At the r2SCAN+rVV10 level, C₁₀H₂₂Cl₂CuN₂ (C2) shows a conduction-band density-of-states effective mass of 10 mₑ, a 300 K effective density of conduction-band states NC of 8.5e+20 cm⁻³, an energy distance to the next-lowest conduction band with the same spin orientation of 3.46 eV, a hole mass of 15 mₑ, a hole DOS mass mdh of 13 mₑ and an effective density of states for holes at room temperature of 1.1e+21 cm⁻³.
According to r2SCAN+U, Li4HfVO6 (C2) has a conduction-band density-of-states effective mass of 13 mₑ, a 300 K effective density of conduction-band states NC of 1.1e+21 cm⁻³, an energy distance to the next-lowest conduction band with the same spin orientation of 0.04 eV, a hole mass of 35 mₑ, a hole DOS mass mdh of 23 mₑ and an effective density of states for holes at room temperature of 2.8e+21 cm⁻³.
At the DFT (r2SCAN) level, Cs₂SiB₄O₉ (C2) shows a conduction-band density-of-states effective mass of 0.60 mₑ, a 300 K effective density of conduction-band states NC of 1.2e+19 cm⁻³, a gap to the next-higher conduction band of 1.19 eV, a hole mass of 17 mₑ, a hole DOS mass mdh of 18 mₑ and an effective density of states for holes at room temperature of 1.9e+21 cm⁻³.
According to r2SCAN+U, YNMO (C2/m) has a conduction-band density-of-states effective mass of 1.9 mₑ, a 300 K effective density of conduction-band states NC of 6.5e+19 cm⁻³, an energy distance to the next-lowest conduction band with the same spin orientation of 0.92 eV, an energy distance to the bottom of the conduction band of opposite spin of 0.76 eV, a hole mass of 0.89 mₑ and a hole DOS mass mdh of 0.91 mₑ.
According to r2SCAN+rVV10, PON₃H₆ (P2₁/c) has a conduction-band density-of-states effective mass of 0.51 mₑ, a 300 K effective density of conduction-band states NC of 9.2e+18 cm⁻³, a gap to the next-higher conduction band of 1.65 eV, a hole mass of 5.5 mₑ, a hole DOS mass mdh of 5.5 mₑ and an effective density of states for holes at room temperature of 3.2e+20 cm⁻³.
At the r2SCAN+rVV10 level, Li₂PaBr₆ (P3̄1m) shows a conduction-band density-of-states effective mass of 13 mₑ, a 300 K effective density of conduction-band states NC of 1.2e+21 cm⁻³, an energy distance to the next-lowest conduction band with the same spin orientation of 0.00 eV, an energy distance to the bottom of the conduction band of opposite spin of 0.39 eV, a hole DOS mass mdh of 23 mₑ and an effective density of states for holes at room temperature of 2.7e+21 cm⁻³.
According to r2SCAN+U+rVV10, MnSbO4 (Cmmm) has a conduction-band density-of-states effective mass of 14 mₑ, a 300 K effective density of conduction-band states NC of 1.3e+21 cm⁻³, an energy distance to the next-lowest conduction band with the same spin orientation of 1.27 eV, a hole mass of 3.7 mₑ, a hole DOS mass mdh of 7.4 mₑ and an effective density of states for holes at room temperature of 5e+20 cm⁻³.
At the DFT (r2SCAN) level, strontium zirconate (Cmcm) shows a conduction-band density-of-states effective mass of 0.87 mₑ, a 300 K effective density of conduction-band states NC of 2e+19 cm⁻³, a gap to the next-higher conduction band of 0.09 eV, a hole mass of 2.6 mₑ, a hole DOS mass mdh of 4.7 mₑ and an effective density of states for holes at room temperature of 2.6e+20 cm⁻³.
According to r2SCAN+rVV10, Cs₂Ag₂TiS₄ (P4₂/mcm) has a conduction-band density-of-states effective mass of 0.95 mₑ, a 300 K effective density of conduction-band states NC of 2.3e+19 cm⁻³, a gap to the next-higher conduction band of 0.13 eV, a hole mass of 0.71 mₑ, a hole DOS mass mdh of 0.83 mₑ and an effective density of states for holes at room temperature of 1.9e+19 cm⁻³.
At the DFT (r2SCAN) level, Cs₄B₉S₉ (P1̄) shows a conduction-band density-of-states effective mass of 2.2 mₑ, a 300 K effective density of conduction-band states NC of 7.9e+19 cm⁻³, a gap to the next-higher conduction band of 0.07 eV, a hole mass of 11 mₑ, a hole DOS mass mdh of 11 mₑ and an effective density of states for holes at room temperature of 9.3e+20 cm⁻³.
According to r2SCAN+U, TbYCr₂O₈ (F222) has a conduction-band density-of-states effective mass of 5.9 mₑ, a 300 K effective density of conduction-band states NC of 3.6e+20 cm⁻³, an energy distance to the next-lowest conduction band with the same spin orientation of 0.23 eV, an energy distance to the bottom of the conduction band of opposite spin of 0.65 eV, a hole mass of 5.8 mₑ and a hole DOS mass mdh of 7.5 mₑ.
At the DFT (r2SCAN) level, Ba₂GdNpO₆ (Fm3̄m) shows a conduction-band density-of-states effective mass of 24 mₑ, a 300 K effective density of conduction-band states NC of 3e+21 cm⁻³, an energy distance to the next-lowest conduction band with the same spin orientation of 0.00 eV, a hole mass of 5.4 mₑ, a hole DOS mass mdh of 5.2 mₑ and an effective density of states for holes at room temperature of 3e+20 cm⁻³.
At the DFT (r2SCAN) level, KHSiO₃ (Cmce) shows a conduction-band density-of-states effective mass of 0.50 mₑ, a 300 K effective density of conduction-band states NC of 9e+18 cm⁻³, a gap to the next-higher conduction band of 1.12 eV, a hole mass of 7.6 mₑ, a hole DOS mass mdh of 13 mₑ and an effective density of states for holes at room temperature of 1.1e+21 cm⁻³.
According to r2SCAN+rVV10, CsPu₂Br₆ (C2/m) has a conduction-band density-of-states effective mass of 8.6 mₑ, a 300 K effective density of conduction-band states NC of 6.3e+20 cm⁻³, an energy distance to the next-lowest conduction band with the same spin orientation of 0.05 eV, an energy distance to the bottom of the conduction band of opposite spin of 1.46 eV, a hole DOS mass mdh of 16 mₑ and an effective density of states for holes at room temperature of 1.6e+21 cm⁻³.
According to r2SCAN+U, Na4Co7O14 (P-6) has a conduction-band density-of-states effective mass of 14 mₑ, a 300 K effective density of conduction-band states NC of 1.3e+21 cm⁻³, an energy distance to the next-lowest conduction band with the same spin orientation of 0.02 eV, a hole mass of 11 mₑ, a hole DOS mass mdh of 7.0 mₑ and an effective density of states for holes at room temperature of 4.7e+20 cm⁻³.
At the r2SCAN+rVV10 level, KCaAsS₄ (P2₁/m) shows a conduction-band density-of-states effective mass of 1.0 mₑ, a 300 K effective density of conduction-band states NC of 2.7e+19 cm⁻³, a gap to the next-higher conduction band of 0.14 eV, a hole mass of 1.4 mₑ, a hole DOS mass mdh of 2.1 mₑ and an effective density of states for holes at room temperature of 7.7e+19 cm⁻³.
According to DFT (r2SCAN), Na4Zr5O12 (P-3m1) has a conduction-band density-of-states effective mass of 0.78 mₑ, a 300 K effective density of conduction-band states NC of 1.7e+19 cm⁻³, a gap to the next-higher conduction band of 1.32 eV, a hole mass of 2.4 mₑ, a hole DOS mass mdh of 2.6 mₑ and an effective density of states for holes at room temperature of 1.1e+20 cm⁻³.
According to r2SCAN+U+rVV10, RbCoRhCl₆ (C2) has a conduction-band density-of-states effective mass of 14 mₑ, a 300 K effective density of conduction-band states NC of 1.3e+21 cm⁻³, an energy distance to the next-lowest conduction band with the same spin orientation of 0.01 eV, an energy distance to the bottom of the conduction band of opposite spin of 0.00 eV, a hole mass of 6.5 mₑ and a hole DOS mass mdh of 4.6 mₑ.
At the r2SCAN+rVV10 level, seleninyl fluoride (P2₁) shows a conduction-band density-of-states effective mass of 7.4 mₑ, a 300 K effective density of conduction-band states NC of 5e+20 cm⁻³, a gap to the next-higher conduction band of 0.00 eV, a hole mass of 6.4 mₑ, a hole DOS mass mdh of 7.8 mₑ and an effective density of states for holes at room temperature of 5.5e+20 cm⁻³.
At the r2SCAN+U level, KNaFeO3 (C2/c) shows a conduction-band density-of-states effective mass of 5.9 mₑ, a 300 K effective density of conduction-band states NC of 3.6e+20 cm⁻³, an energy distance to the next-lowest conduction band with the same spin orientation of 1.47 eV, a hole mass of 7.1 mₑ, a hole DOS mass mdh of 9.5 mₑ and an effective density of states for holes at room temperature of 7.3e+20 cm⁻³.
At the r2SCAN+rVV10 level, zinc telluride (P6₃mc) shows a conduction-band density-of-states effective mass of 0.12 mₑ, a 300 K effective density of conduction-band states NC of 1e+18 cm⁻³, a gap to the next-higher conduction band of 0.20 eV, a hole mass of 0.76 mₑ, a hole DOS mass mdh of 1.2 mₑ and an effective density of states for holes at room temperature of 3.4e+19 cm⁻³. Experimentally, ZnTe (zincblende, F-43m) has a hole mass of 0.65 m_e.
At the r2SCAN+rVV10 level, Ba3GeI2 (Fddd) shows a conduction-band density-of-states effective mass of 0.93 mₑ, a 300 K effective density of conduction-band states NC of 2.3e+19 cm⁻³, a gap to the next-higher conduction band of 0.00 eV, a hole mass of 6.9 mₑ, a hole DOS mass mdh of 4.8 mₑ and an effective density of states for holes at room temperature of 2.7e+20 cm⁻³.
According to r2SCAN+U, Ba2GdUO6 (Fm-3m) has a conduction-band density-of-states effective mass of 5.9 mₑ, a 300 K effective density of conduction-band states NC of 3.6e+20 cm⁻³, an energy distance to the next-lowest conduction band with the same spin orientation of 0.00 eV, an energy distance to the bottom of the conduction band of opposite spin of 0.17 eV, a hole DOS mass mdh of 34 mₑ and an effective density of states for holes at room temperature of 5e+21 cm⁻³.
At the r2SCAN+rVV10 level, Cs₃HTe (Pm3̄m) shows a conduction-band density-of-states effective mass of 0.77 mₑ, a 300 K effective density of conduction-band states NC of 1.7e+19 cm⁻³, a gap to the next-higher conduction band of 0.00 eV, a hole mass of 0.95 mₑ, a hole DOS mass mdh of 1.3 mₑ and an effective density of states for holes at room temperature of 3.8e+19 cm⁻³.
At the r2SCAN+U level, Ba5Cr3O13 (P21) shows a conduction-band density-of-states effective mass of 16 mₑ, a 300 K effective density of conduction-band states NC of 1.6e+21 cm⁻³, an energy distance to the next-lowest conduction band with the same spin orientation of 0.00 eV, an energy distance to the bottom of the conduction band of opposite spin of 0.09 eV, a hole mass of 43 mₑ and a hole DOS mass mdh of 10 mₑ.
At the r2SCAN+rVV10 level, Rb₃VTe₂S₂ (Fmm2) shows a conduction-band density-of-states effective mass of 1.4 mₑ, a 300 K effective density of conduction-band states NC of 4e+19 cm⁻³, a gap to the next-higher conduction band of 0.15 eV, a hole mass of 1.1 mₑ, a hole DOS mass mdh of 1.6 mₑ and an effective density of states for holes at room temperature of 5.1e+19 cm⁻³.
According to DFT (r2SCAN), K₄V₂O₃(SO₄)₄ (P1̄) has a conduction-band density-of-states effective mass of 26 mₑ, a 300 K effective density of conduction-band states NC of 3.4e+21 cm⁻³, a gap to the next-higher conduction band of 0.00 eV, a hole DOS mass mdh of 14 mₑ, an effective density of states for holes at room temperature of 1.3e+21 cm⁻³ and an energy spacing of the two uppermost valence bands of 0.00 eV.
According to DFT (r2SCAN), RbCuMgF₆ (Imma) has a conduction-band density-of-states effective mass of 11 mₑ, a 300 K effective density of conduction-band states NC of 9.3e+20 cm⁻³, an energy distance to the next-lowest conduction band with the same spin orientation of 0.36 eV, a hole mass of 14 mₑ, a hole DOS mass mdh of 19 mₑ and an effective density of states for holes at room temperature of 2e+21 cm⁻³.
At the r2SCAN+rVV10 level, NdYBr₅ (P2₁/m) shows a conduction-band density-of-states effective mass of 1.9 mₑ, a 300 K effective density of conduction-band states NC of 6.6e+19 cm⁻³, an energy distance to the next-lowest conduction band with the same spin orientation of 0.01 eV, a hole mass of 5.3 mₑ, a hole DOS mass mdh of 7.9 mₑ and an effective density of states for holes at room temperature of 5.6e+20 cm⁻³.
At the DFT (r2SCAN) level, Na2CuSiS4 (I-4) shows a conduction-band density-of-states effective mass of 2.0 mₑ, a 300 K effective density of conduction-band states NC of 7e+19 cm⁻³, an energy distance to the next-lowest conduction band with the same spin orientation of 3.49 eV, an energy distance to the bottom of the conduction band of opposite spin of 3.24 eV, a hole mass of 3.2 mₑ and a hole DOS mass mdh of 3.5 mₑ.
At the DFT (r2SCAN) level, EuHfO₃Cl (C2/m) shows a conduction-band density-of-states effective mass of 4.9 mₑ, a 300 K effective density of conduction-band states NC of 2.8e+20 cm⁻³, an energy distance to the next-lowest conduction band with the same spin orientation of 0.03 eV, an energy distance to the bottom of the conduction band of opposite spin of 3.89 eV, a hole mass of 4.8 mₑ and a hole DOS mass mdh of 5.8 mₑ.
According to DFT (r2SCAN), Cu2ZrTeSeS (C2/m) has a conduction-band density-of-states effective mass of 0.79 mₑ, a 300 K effective density of conduction-band states NC of 1.8e+19 cm⁻³, a gap to the next-higher conduction band of 0.42 eV, a hole mass of 0.27 mₑ, a hole DOS mass mdh of 0.57 mₑ and an effective density of states for holes at room temperature of 1.1e+19 cm⁻³.